Calculated properties

Compound & Functional & Remark & Formation energy at the deepest site with ½ N$_{2}$ as reference [eV] & Deepest-site energy referenced to an adatom on the defect-free sheet [eV] \\
\hline
one N atom on free-standing graphene with a Stone-Wales defect & RPBE-D3(0) on r2SCAN+rVV10 geometries & barely checked against measurements; bonds of the sheet break open; new bonds form within the sheet & 1.70 & -2.68 \\